At the DFT-PBEsol level, Cd3HgS2Se2 (R3m) (biaxially strained by +1% in the (10-10) plane) shows a strain energy of 1.230 meV per atom and an average in-plane stress (tensile positive) of 0.743 GPa.

At the HSE06+D3(BJ) level, black phosphorus (Cmce) (under uniaxial strain of -2.25% in the [100] direction, other dimensions fixed) shows a strain energy of 6.315 meV per atom and a longitudinal stress in uniaxial tension (+) or compression (−) of -5.241 GPa.

According to WC, Mg3CdTe4 (P-43m) (-1.5% uniaxial strain along [111], other dimensions held) has a strain energy of 1.476 meV per atom and a longitudinal stress in uniaxial tension (+) or compression (−) of -0.925 GPa.

According to DFT-r2SCAN, Na2PbCdCl6 (R3) (uniaxially strained by +0.5% along [1-100]) has a strain energy of 0.049 meV per atom and a longitudinal stress in uniaxial tension (+) or compression (−) of 0.120 GPa.

At the DFT-PBEsol level, GaAlP2 (P3m1) (shear strain of +2.4% between the [1-100] and [0001] directions) shows a strain energy of 1.409 meV per atom and a τ of 0.929 GPa.

According to DFT-r2SCAN, KRbIn2As2O (Cm) (+0.75% shear strain between [010] and [100]) has a strain energy of 0.094 meV per atom and a τ of 0.150 GPa.

At the r2SCAN+rVV10 level, WMo2STe3Se2 (Cm) (+3% biaxial strain parallel to (001), zero out-of-plane strain) shows a strain energy of 24.02 meV per atom and an average in-plane stress (tensile positive) of 5.206 GPa.

According to DFT-PBEsol, MgCdSTe (Pmm2) (-4.5% biaxial strain parallel to (001), zero out-of-plane strain) has a strain energy of 41.87 meV per atom and an average in-plane stress (tensile positive) of -5.733 GPa.

At the PET-OMat-S (machine-learned potential) level, Sc4PAs3 (Cmmm) (uniaxially strained by -3% along [010]) shows a strain energy of 11.97 meV per atom and a longitudinal stress in uniaxial tension (+) or compression (−) of -6.693 GPa.

According to r2SCAN+D3(BJ), 2H-tungsten disulfide (shear strain of +4.5% between the [0001] and [1-100] directions) has a strain energy of 1.803 meV per atom and a τ of 0.643 GPa.

At the DFT-PBEsol level, ScTlSnBr6 (P312) (+0.75% uniaxial strain along [1-100]) shows a strain energy of 0.067 meV per atom and a longitudinal stress in uniaxial tension (+) or compression (−) of 0.084 GPa.

At the DFT-r2SCAN level, zircon (ZrSiO4) (biaxially strained by +1.5% in the (110) plane) shows a strain energy of 4.988 meV per atom and an average in-plane stress (tensile positive) of 4.820 GPa.

At the Stillinger-Weber (force field) level, Cd4ZnSeTe4 (I-4m2) (biaxially strained by -0.75% in the (001) plane) shows a strain energy of 0.797 meV per atom and an average in-plane stress (tensile positive) of -0.543 GPa.

According to SevenNet-0 (machine-learned potential), BaIrGe (P4/nmm) (+3% biaxial strain in the (001) plane, other dimensions held) has a strain energy of 6.118 meV per atom and an average in-plane stress (tensile positive) of 1.162 GPa.

According to DFT-r2SCAN, Pb3CdSnS5 (R3m) (uniaxially strained by +0.5% along [0001]) has a strain energy of 0.117 meV per atom and a longitudinal stress in uniaxial tension (+) or compression (−) of 0.303 GPa.

At the DFT-r2SCAN level, Zr2TaNbO8F2 (P2) (+1.5% biaxial strain in the (001) plane) shows a strain energy of 5.789 meV per atom and an average in-plane stress (tensile positive) of 4.528 GPa.

According to SevenNet-l3i5 (machine-learned potential), open-framework silicon (Si24) (uniaxially strained by -0.8% along [010]) has a strain energy of 0.536 meV per atom and a longitudinal stress in uniaxial tension (+) or compression (−) of -0.974 GPa.

According to DFT-PBEsol, SnS (tin monosulfide) (Pnma) (uniaxially strained by -1.2% along [001]) has a strain energy of 0.366 meV per atom and a longitudinal stress in uniaxial tension (+) or compression (−) of -0.343 GPa.

At the DFT-PBEsol level, LiTlCl2 (Cmcm) (+3% biaxial strain in the (010) plane) shows a strain energy of 3.402 meV per atom and an average in-plane stress (tensile positive) of 0.716 GPa.

According to DFT-PBEsol, MgZnO2 (R3m) (biaxially strained by -2% in the (0001) plane) has a strain energy of 8.004 meV per atom and an average in-plane stress (tensile positive) of -5.296 GPa.

At the MACE-MPA-0 (machine-learned potential) level, Ca5VO6 (C2/m) (uniaxially strained by +2% along [010]) (remark: not the ground state) shows a strain energy of 2.986 meV per atom and a longitudinal stress in uniaxial tension (+) or compression (−) of 3.544 GPa.

According to MACE-MPA-0 (machine-learned potential), CoPdAg2In (P3m1) (biaxially strained by +2.4% in the (0001) plane) has a strain energy of 9.815 meV per atom and an average in-plane stress (tensile positive) of 3.478 GPa.

According to PET-MAD-S 1.6 (machine-learned potential), CdS (P42/mnm) (-3.6% uniaxial strain along [110], other dimensions held) has a strain energy of 7.406 meV per atom and a longitudinal stress in uniaxial tension (+) or compression (−) of -2.519 GPa.

At the SevenNet-0 (machine-learned potential) level, SrAg2Ga (R-3m) (uniaxially strained by +1.6% along [1-100]) shows a strain energy of 0.986 meV per atom and a longitudinal stress in uniaxial tension (+) or compression (−) of 0.775 GPa.